Simulation summary

At the r2SCAN level, gallium on the aluminum site near the Al2O3/Al0.25Ga0.75N(0001) interface (2.8 Å deep in a-Al2O3 on Ga-face Al0.25Ga0.75N (0001), interface 1, 6 O neighbours) (remark: one site in one model; shallow levels aren't counted) shows a stable charge state q for EF anywhere in the Al0.25Ga0.75N band gap of 0.00 e.

At the HSE06 level, a Si DB (N_3 back-bonds) with added Cl, Si3N4 on polar Al0.25Ga0.75N, near-interface (Al0.25Ga0.75N(000-1)/a-Si3N4, N face, interface 2, distance 5.1 Å into a-Si3N4) (remark: one site in one model; shallow levels aren't counted; a lower structure may be missing) shows a stable charge state q for EF anywhere in the Al0.25Ga0.75N band gap of 0.00 e.